Calculated properties

With HSE06, we obtain for an antimony-for-sulfur substitution in Ag2In2SSe3 in #5 (1 out of 4) (remark: doubtful: it includes the strain energy of another functional's geometry) a substitution energy of 2.0 eV. With HSE06, we obtain for an oxygen-for-nitrogen substitution in Ti4MoC4N in #166 (1 out of 4) a substitution energy of -1.5 eV.